Calculated properties

At the r²SCAN+rVV10 level, the (1-10) surface of CsGa5Se9Te3Zn4 (space group P1, triclinic) shows a surface energy of 0.49 J/m2. At the r²SCAN+D4 level, BrC3Nb8P5STa (space group R3m, rhombohedral) shows a density of 7.05 g/cm³, an energy above competing phases of 44 meV/atom and a states at Fermi level of 0.34 per eV per atom. At the r2SCAN meta-GGA level, 2H-NaS2Ta shows a density of 6.15 g/cm³, an energy above competing phases of 198 meV/atom, a cohesive energy of 4.91 eV/atom and a states at Fermi level of 0.40 per eV per atom. At the r2SCAN meta-GGA level, Zr5Si2C2N6 (space group R-3m) shows a shear modulus of 172 GPa and a Young's modulus of 418 GPa. At the r2SCAN meta-GGA level, L12 LaPd3 shows an energy of formation of -0.82 eV/atom. At the r2SCAN meta-GGA level, MgPt3Sn5 (space group Imm2) shows a volume of 21.9 Å³/atom. According to r2SCAN meta-GGA, the (001) surface of Ba3O11SrTeZr4 (space group P4/nmm, tetragonal) has a surface energy of 0.59 J/m2. At the r2SCAN meta-GGA level, the (010) surface of BCoGa (space group Cmcm, orthorhombic) (spin polarisation off) shows a surface energy of 0.47 J/m2. At the r²SCAN+rVV10 level, a neutral vacancy on the Cd sublattice in Al3As4CdLi (space group P-43m, cubic) shows a change of the net moment by a vacancy of 0.00 μB. According to r²SCAN+rVV10, BiIn2Sb (space group I-42d, tetragonal) has a shear modulus of 19 GPa and a Young's modulus of 51 GPa. At the r2SCAN meta-GGA level, C2Hg2N2Tl2Zr5 (space group P-3m1, trigonal) shows a density of 9.73 g/cm³, an energy above competing phases of 35 meV/atom, a cohesive energy of 5.47 eV/atom and a states at Fermi level of 0.48 per eV per atom. At the band alignment in G0W0 (on r²SCAN's bands) level, the (0001) surface of GaPHF (space group P-3m1) (remark: about 4.8 eV more on a face of like energy) shows an ionisation energy by G0W0 of 5.73 eV and an electron affinity by G0W0 at the most stable face of 2.13 eV. According to r²SCAN+U, Li2MnO5Sc2 (space group C2/m, monoclinic) has a bulk modulus of 133 GPa. According to r²SCAN+rVV10, Hg5In2Te8 (space group I-4m2, tetragonal) has a volume of 34.7 Å³/atom. According to r2SCAN meta-GGA, the (11-23) surface of BaO6SrTi2 (space group R3m, rhombohedral) has a surface energy of 1.14 J/m2. According to r2SCAN meta-GGA, C3LiO2Ta2Zr2 (space group P2/m, monoclinic) has a net moment of 0.00 μB/atom. According to DD-RSH-CAM with spin-orbit coupling, Al13MgNaTe20 (space group P1, triclinic) has a theoretical band gap of 2.37 eV. At the r2SCAN meta-GGA level, Ca6Zr7Ti(BO3)14 (space group R-3) shows a bulk modulus of 125 GPa. According to r²SCAN+U, Cr2MoO6 (space group P321, trigonal) has a theoretical band gap of 1.37 eV. According to r²SCAN+rVV10, Cl32Sc6Sn7 (space group P-3, trigonal) has a theoretical band gap of 2.50 eV. According to HSE06 hybrid DFT, O22Sr7W5 (space group P-1, triclinic) has an energy of formation of -2.67 eV/atom. According to r2SCAN meta-GGA, GaMg4NbRh4 (space group Amm2, orthorhombic) has a net moment of 0.00 μB/atom. At the r2SCAN meta-GGA level, YMg5Si (space group P4/nmm) shows an energy of formation of -0.23 eV/atom. According to r2SCAN meta-GGA, As9Ga7Zn2 (space group Imm2, orthorhombic) has a density of 5.28 g/cm³, an energy above competing phases of 45 meV/atom, a cohesive energy of 3.06 eV/atom and a states at Fermi level of 0.29 per eV per atom. At the r2SCAN meta-GGA level, Ta2N3 (space group C2/m) (no spin) shows an energy of formation of -1.18 eV/atom. At the r²SCAN+rVV10 level, BrCd8Cu16MoSe7Sn7Te24 (space group Cm, monoclinic) shows a volume of 28.2 Å³/atom. At the r2SCAN meta-GGA level, a neutral vacancy on the In sublattice in HgIn2S4 (space group Fd-3m, cubic) shows a change of the net moment by a vacancy of 0.00 μB. At the r2SCAN meta-GGA level, Ga4TmZr (space group C2/m, monoclinic) shows a volume of 18.3 Å³/atom. At the r2SCAN meta-GGA level, La4O20Pb4Th5 (space group Cmcm, orthorhombic) shows a shear modulus of 27 GPa and a Young's modulus of 69 GPa. At the r2SCAN meta-GGA level, the (10-11) surface of CN3Zr6 (space group R3, rhombohedral) shows a surface energy of 2.25 J/m2. At the RPBE level, the (001) surface of Ru2ScSi2 (space group I4/mmm, tetragonal) shows an adsorption energy of H by RPBE of -0.15 eV. At the r²SCAN+rVV10, against HSE06's band edges level, H at an interstitial site in enargite-type Cu3PS4 shows a defect's donor level, below the conduction-band bottom of 1.26 eV, a defect's acceptor level, above the valence-band top of 0.97 eV and a defect's deepest level, from the nearer band edge of 0.97 eV.